| formula | symmetry | system | experiment | method | remark | result |
|---|---|---|---|---|---|---|
| BiRu2Sc | Fm-3m, no. 225 | (110) face, t_film = 4.5 Å | - | LDA | - | vacuum work function 3.45 eV |
| CuAuPt4 | P4/mmm, no. 123 | (101) face, t_film = 10.7 Å | - | PET-OMat-S (machine-learned potential) | - | surface formation energy 1.52 J m-2 |
| Bi2O2Te | I4/mmm, no. 139 | Be replacing Bi, sublattice concentration 1/10 | - | PBEsol | - | electronic density of states near the Fermi level (within about 0.4 eV) 0.151 states/eV per atom |
| Al4RuTaTi2 | Pmm2, no. 25 | neutral Al monovacancy (site 1 of 4), pure-element reservoirs, 32-atom supercell | - | HSE06 | doubtful: it includes the strain energy of another functional's geometry | formation energy 2.80 eV |
| La3Cs3Te5S | Cm, no. 8 | - | - | HSE06 | - | mean atomic volume 41.9 A^3/atom |
| bixbyite In2O3 | Ia-3 | Gd substituting for In (site 2 of 2), 1 in 16 | undoped In2O3 (Ia-3): band gap = 2.7 eV (300 K, indirect) | PBEsol | - | calculated largest E_g near the Fermi energy 1.056 eV; calculated electronic gap between occupied and empty levels 1.056 eV |
| Al6Cu3NiCo2 | Cm, no. 8 | Pd replacing Cu (site 2 of 3), sublattice concentration 1/9 | - | HSE06 | - | electronic density of states near the Fermi level (within about 0.4 eV) 0.211 states/eV per atom; electron spin polarization in an energy window around E_F -13.54 % |
| h-WO3 | P6/mmm, no. 191 | Hf replacing W, x_Hf = 11.1% | - | r2SCAN | - | cell parameter a 7.436 Å; lattice constant c 3.838 Å; average distance from the impurity site to the 6 nearest atoms 2.037 Å; volumetric strain based on volume per atom 2.879 % |
| WTa3S6Se2 | Imm2, no. 44 | - | - | optPBE-vdW | - | electronic density of states near the Fermi level (within about 0.4 eV) 0.521 states/eV per atom |
| Ba3SiO5 | I4/mcm | Cs substituting for Ba (8-fold site), 1 in 12 | - | r2SCAN+D3(BJ) | doubtful: the moment doesn't fit the electron count, so bands are partly filled on this k-mesh | net spin magnetic moment per cell 0.826 Bohr magnetons; largest single-site spin moment (m_max) 0.314 Bohr magnetons |
| Ni5Si | Cmmm | - | - | PBEsol | - | cell parameter a 3.497 Å; lattice constant b 10.22 Å; lattice constant c 3.477 Å; density 8.594 g/cm³; mean NN distance 2.419 Å; closest atom–atom distance 2.414 Å |
| RhAgCaH6 | F-43m, no. 216 | In replacing Ca, sublattice concentration 1/8 | - | r2SCAN+rVV10 | - | substitutional energy 4.60 eV |
| AuPt9Rh2 | P4/mmm, no. 123 | Co replacing Rh, sublattice concentration 1/4 | - | PBEsol | - | substitutional energy -0.16 eV |
| Ag4Pd3NiMg | Imm2, no. 44 | - | - | SevenNet-l3i5 (machine-learned potential) | - | G_Hill 33.31 GPa; Hill Young's modulus E_H 90.96 GPa; max. Γ phonon freq. (computed cell) 232.0 cm⁻¹; MgPd4Ag4–MgNi4Ag4 mixing energy (I4/mmm endmembers as reference) 19.3 meV atom⁻¹; VRH Poisson's ratio 0.365; polycrystalline longitudinal elastic wave velocity v_l 4.077 km/s |
| Ag2Se | Pnma | (010) surface, 4.8 Å film | - | r2SCAN+D3(BJ)-ATM | - | electron affinity 3.59 eV |
| V2NiO6 | Amm2, no. 38 | - | - | HSEsol | - | calculated E_g 3.09 eV |